DFT results

Formula; Symmetry; Case; Functional; Remark; Result
alpha-quartz silica; -; Ir interstitial, charge +2, spin 1/2, about C1 symmetry, nucleus: O with 2 Si at 1.68 Å and 1 Ir at 2.01 Å, 2.01 Å from the atom with the most spin; r²SCAN on HSE06 geometries; in a test radical the isotropic part was over 25% off the all-electron value; "isotropic ¹⁷O hyperfine coupling a -3.80 MHz; axial ¹⁷O hyperfine coupling b (A∥ = a + 2b) -2.85 MHz"
Si(100)-(2×1) with two F atoms per dimer, one at each end; -; N atom (bonded to 2 C and Sn, and to Si of the surface) of intact adsorbed Sn(NMe2)4, surface concentration Γ = 0.85 nm⁻²; HSE06 ΔSCF on r²SCAN+rVV10 geometries; "its lab check passed, but had no case like this; at best metastable, as a reacted form is lower"; core-level N 1s binding energy (from the vacuum level of the adsorbate-free surface, calibrated to one measured line) 405.55 eV
B at the Σ9 (221)[1-10] symmetric tilt grain boundary in bcc W; -; 1.11 solute atoms per nm²; r2SCAN meta-GGA; this method missed its lab check; segregation energy from its most stable site in bulk W (negative if bound) (most stable site) -3.47 eV
(0001) surface of β-Si₃N₄ bearing 6.0 NH₂ and 6.0 NH per square nanometer; -; "band of the rock of CH3 bonded to N (the lower in wavenumber of 2 such; 2 modes per cell) at the reacting site before the step N-Hf(NH2)(NEtMe)2* + NH3 → N-Hf(NH2)2(NEtMe)* + HNEtMe (earlier: Hf(NEtMe)4 binds at N-H and loses NEtMe as HNEtMe, then NH3 replaces the grafted group's NEtMe with NH2, releasing HNEtMe), 1.5 nm² per periodic cell"; DFT (PBEsol); not checked against measurements; infrared intensity (per cell, field normal to the surface) 1.2 km/mol
the reaction Al(N(CH3)2)(hfac)* → Al(hfac)* + N(CH3)2* on Al/Cu-terminated η2-CuAl(001) (axes b < c < a); -; hfac: hexafluoroacetylacetonate; harmonic transition-state theory on optB88-vdW//rev-vdW-DF2; "the same calculation in rev-vdW-DF2 missed its lab check on barriers; the saddle has no imaginary mode on a rigid slab"; "log10 of the forward rate constant in s⁻¹ (200 °C) 2.6; log10 of the forward rate constant in s⁻¹ (300 °C) 4.5; log10 of the forward rate constant in s⁻¹ (400 °C) 5.9; log10 of the backward rate constant in s⁻¹ (300 °C, per site at unit coverages) 8.9"
single Ti atom adsorbed on V(110); -; -; r²SCAN+rVV10; "this method missed its lab check on metal adatoms; the slab's magnetism may be an artefact"; adsorption energy from the free atom (negative if bound) -4.465 eV
gas-phase dissociative ionization e⁻ + BMe2(CH2Ph) → BMe2⁺ + CH2Ph + 2 e⁻; -; -; B2GP-PLYP-D3(BJ)//ωB97X-D3(BJ); "not checked against measurements; spin-contaminated"; thermochemical threshold energy at 0 K 9.97 eV
interstitial hydrogen near the 4H-SiC(112̄0)/SiO₂ interface; -; depth 6.8 Å in 4H-SiC (interface 1), coordination 1C+1Si for q = +1, 4Si for q = -1; r2SCAN meta-GGA; "one site in one model; shallow levels aren't counted; its depth differs with its charge"; "stable charge with the Fermi level at the VBM of 4H-SiC 1 e; stable charge with the Fermi level at the CBM of 4H-SiC -1 e"
Ru(0001) with one fcc-bound H atom per top-layer Ru atom; -; "C atom (in a molecule with no bond to the surface; bonded to H, 2 C and Ru; one of 8 alike) of intact adsorbed Ru(EtCp)2, surface concentration Γ = 0.99 nm⁻²"; RPBE ΔSCF on r²SCAN+rVV10 geometries; "not checked against measurements; the hole is probably overscreened in this small cell"; core-level C 1s binding-energy shift (relative to C bonded to H, 2 C and Ru in gaseous Ru(EtCp)2, a mean over 8 such atoms, after adding the adsorbate-free surface's work function) -0.54 eV
zinc-blende boron nitride; -; Mn-for-B substitution, M_tot = 2 μ_B at q = +2, M_tot = 1 μ_B at q = +1; r2SCAN meta-GGA; this method missed its lab check; "transition level above valence band (+2/+1) 0.21 eV; transition level below conduction band (+2/+1) 4.78 eV"
aqueous [Hf(C₅H₇O₂)₂(H₂O)₄]²⁺ ion; -; "square antiprismatic, singlet, ligand bound by 4 carbonyl O; ligand, in any protonation state: acetylacetonate"; ωB97M-V/SMD//B3LYP-D4 with no outer waters; -; "HOMO energy -9.294 eV; LUMO energy (may be a diffuse state) 0.119 eV; continuum solvation energy -744.9 kJ/mol; dipole moment (about the center of mass) 8.99 D"
HfZrO4; Pc; Co on Hf's site, polar orthorhombic phase, Hf and Zr in alternate (001) planes, charge -3, spin 1, about C1 symmetry, nucleus: Zr with 7 O at 1.97 to 2.29 Å, 3.15 Å from the atom with the most spin; PBEsol on HSE06 geometries; not checked against measurements; quadrupole coupling eQVzz/h of ⁹¹Zr -39.1 MHz
amorphous In-Ga oxide (In:Ga = 2:1); -; "O atom (neighbours Ga at 1.80 Å (which has 4 O), Ga at 1.85 Å (4 O), In at 2.24 Å (6 O); 1.92 Å from the defect) at an O vacancy (charge +2; the missing O was bonded to 3 Ga; nearest metals Ga at 2.2 Å, Ga at 2.5 Å, Ga at 2.6 Å, Ga at 2.8 Å and Ga at 3.1 Å), 1 eV broadening, energy scale calibrated to ZnO's measured peak"; r²SCAN with half a core hole; "such values missed their lab check; a learned potential made the glass; the structure isn't a minimum in HSE06"; "onset of the O K-edge absorption (where the cross-section reaches 0.25 Mb) 532.54 eV; centroid of the O K-edge absorption (over 528 to 548 eV) 539.22 eV; peak energy of the O K-edge absorption (1st of 4 peaks) 534.6 eV; peak energy of the O K-edge absorption (2nd of 4 peaks) 538.1 eV; peak energy of the O K-edge absorption (3rd of 4 peaks) 544.2 eV; peak energy of the O K-edge absorption (4th of 4 peaks) 546.2 eV"
MoI₄* + Si* → MoI₃* + SiI* on tetragonal MoSi₂(112) (Si termination, precovered with 16.9 Si per nm²); -; slab cell with a surface area of 1.24 nm²; r²SCAN+rVV10//rev-vdW-DF2; "the same calculation in rev-vdW-DF2 missed its lab check on clean surfaces' barriers; the surface itself rearranges; the layer rearranges into a lower form than its reference; the layer has a lower arrangement that the search missed; the barrier may be too high, as the path starts above the reactants' lowest state"; activation barrier from the separately adsorbed reactants 1.55 eV
a Si dangling bond (backed by three O) near the interface of SiO2 on Si(001) (model 3); -; 3.6 Å into the amorphous SiO2 from interface 2, total charge 0, reaction: Si-H + NH3 → Si-NH2 + H2; r²SCAN+rVV10; "one path at one site in one model; the products have a lower arrangement; not checked against measurements"; reverse barrier 1.68 eV
m-hafnium oxide; -; O vacancy next to a Ca-for-Hf substitution, charge +1, spin 1/2, on the O site with 3 Hf at a mean 2.08 Å, about C1 symmetry, nucleus: O with 3 Hf at 2.02 to 2.15 Å, 2.93 Å from the atom with the most spin; PBEsol on HSE06 geometries; this charge is never the stable one; "isotropic ¹⁷O hyperfine coupling a -2.15 MHz; axial ¹⁷O hyperfine coupling b (A∥ = a + 2b) -6.63 MHz; quadrupole coupling eQVzz/h of ¹⁷O -0.89 MHz; net spin on the atom (in its Voronoi cell) 0.041 electrons"